Crystal, Space group, System, Method, Remark, Result
wurtzite GaN, -, "substitutional Ge impurity at the Ga site, charge state +1", DFT (r2SCAN), -, minimum principal value of the onsite force-constant tensor Φ_ii of the germanium atom 26.7 eV/Å²; intermediate principal value of the onsite force-constant tensor Φ_ii of the germanium atom 27.9 eV/Å²; on-site force constant of Ge along the stiffest direction 27.9 eV/Å²
InGaZnO₄ in a low-density amorphous state at 4.75 g/cm³, -, "In atom (bonded to 5 O at 2.09 to 2.16 Å), pristine structure from quench run 5", DFT (r2SCAN), "such values missed their lab check, which had only other elements; a learned potential made the glass", indium-115 quadrupolar coupling C_Q 328 MHz; asymmetry η_Q of the quadrupole coupling tensor 0.43
bare W(110) surface, -, "reaction C6H6N* + H2 → aniline + H* at a full inhibitor layer of aniline (bound by aniline → C6H6N* + ½ H2; 2.0 per nm²), slab cell with a surface area of 1.48 nm²", RPBE//r2SCAN+rVV10, r2SCAN+rVV10 missed its lab check on layers' densities and losses; a barrierless path may exist; the saddle covers only part of the step, E_TS − E(separated reactants) 0.22 eV; largest barrier from a minimum on the path itself 1.10 eV
"amorphous Si₃N₄ film surface with NH₂ and NH site densities of 4.3 and 4.3 nm⁻², respectively", -, "reaction N-H* + MoCl5 → N-MoCl4* + HCl at a full inhibitor layer of benzoic acid (bound by PhCOOH + NH2* → C7H5O2* + NH3; 4.3 per nm²), slab cell with a surface area of 1.16 nm²", rev-vdW-DF2//r2SCAN+rVV10, not checked against measurements; its edge-sharing tetrahedra may be unusually reactive; one patch of a glass that a learned potential made; the slab has a lower form, "overall reaction energy, separated reactants to separated products 2.01 eV"
"dissociative (e,2e) ionization of gas-phase GeH₂(CO) to CO⁺ and neutral GeH₂", -, -, PBE0-D3(BJ)//ωB97X-D3(BJ), not checked against measurements, thermodynamic energy threshold E_thr at 0 K 14.89 eV
aqueous-phase scission of the germanium–oxygen bond in Ge(OH)₃-OGeH₃ (a molecular model for GeO₂) by H₂O₂ (whose oxygen–oxygen bond stays intact), -, "3 additional explicit H₂O, etchant at 1 mol L⁻¹, associative reaction path", LC-ωPBE-D3(BJ)/SMD//B3LYP-D4, this method missed its lab check; the change with temperature is unreliable, log10(k_Eyring/s⁻¹) per bond at 80 °C with 1 mol/L etchant 2.4
In3AlAs4, P-43m, "Zn on In's site, an ordered alloy, in the growth that favours it most, with chemical potentials relative to the elements of -0.2 eV for Zn and -0.52 eV for In", r2SCAN+rVV10 with HSE06 band edges + a hydrogenic model with r2SCAN's band mass, not checked against measurements, formation energy in the 0 charge state with the Fermi level at the valence band maximum 0.70 eV
a-InZnO (In:Zn = 2:1), -, "In atom (bonded to 5 O; 3.39 Å from the defect) at interstitial H (charge +1; as a hydroxyl; nearest metals Zn at 2.3 Å, In at 2.6 Å, In at 2.6 Å, Zn at 2.6 Å and In at 2.9 Å)", LAK on r2SCAN geometries, "such values missed their lab check, which had only other elements; a learned potential made the glass", indium-115 quadrupolar coupling C_Q -86 MHz
Si-N bond breaking in silicon nitride (modeled by the cluster Si(NHSiH₃)₂(OH)-NHSiH₃) by an aqueous etchant of HF plus H₃PO₄, -, "3 extra explicit H2O, [preassociated etchant] = 1 M, associative mechanism", ωB97M-V/SMD//B3LYP-D4, this method missed its lab check, "relative Gibbs energy of the post-reaction complex (25 °C, separated reactants as zero) -37.2 kJ mol⁻¹"
amorphous In-Ga-Zn oxide (In:Ga:Zn = 1:1:2), -, interstitial H (charge 0; with a neutral H atom or a hole on O), LAK on r2SCAN geometries, not checked against measurements; a learned potential made the glass; such forms are almost never the stable ones; some sites aren't minima in HSE06; most sites ionize in HSE06, "standard deviation σ of the entire electron paramagnetic resonance spectrum due to indium, gallium and hydrogen hyperfine splittings, mean of 10 sites 17.0 mT; SD of the complete ESR hyperfine pattern from In, Ga and H (minimum of 10 sites) 12.2 mT; maximum standard deviation of the full EPR spectrum due to In, Ga and H hyperfine coupling among 10 sites 21.5 mT; spread in overall ESR rms width from combined In, Ga and H hfs (1σ over 10 sites) 3.3 mT"
aniline adsorbed on clean Al(111), -, 0.91 intact molecules per nm², r2SCAN+rVV10, some Bader basins are ill defined, net Bader charge of the adsorbate -0.10 e
"thermal ALD of Rh on Rh(211) from Rh(CH2CHCH2)3, then HCOOH", -, "doses: 10 Pa for 2 s then 100 Pa for 10 s, with 5 s purges", a mean-field microkinetic model on optB88-vdW//rev-vdW-DF2 (worse than guessing on published processes), "this model missed its lab check; every site acts as a step edge in the model; the precursor already loosens a ligand as it lands; the model has no sink for the precursor's carbon, so any that stays limits growth; no growth of Rh, with solid C favoured; that may be false, as this functional puts deposition too far uphill", net Rh growth per cycle at 100 °C 0.00 atoms/nm²; net Rh growth per cycle at 200 °C 0.013 atoms/nm²